First-principles data

Crystal  Space group  Functional  Result
MnFe4Co4Ni  P4mm  GAM  theoretical E_gap 0.00 eV
La₄Sn₂O  I4/mmm  MACE-MPA-0 (machine-learned potential)  K0 52 GPa